[r²SCAN with HSE06 band edges] Mg3 N4 Si1 Sr1 (space group I41/a), V(Si): zero-phonon energy for electron capture at a centre of charge -1 = 1.90 eV, relaxation energy for electron capture in charge state -1 = 0.59 eV, average phonon energy for electron capture in charge state -1 = 51 meV, Huang–Rhys factor (lower bound) for electron capture in the -1 charge state = 11.5, classical CC-diagram barrier to nonradiative electron trapping by a defect of charge -1 = 0.72 eV, PL peak position for radiative electron capture by the -1 charge state = 1.30 eV
[r²SCAN+rVV10 with HSE06 band edges] Ca2 Se3 Sr1 (space group P-3m1), La(Ca), growth conditions giving the lowest defect formation energy: E_form at the VBM (q = +1) = -2.23 eV, E_form at the VBM (q = 0) = 0.67 eV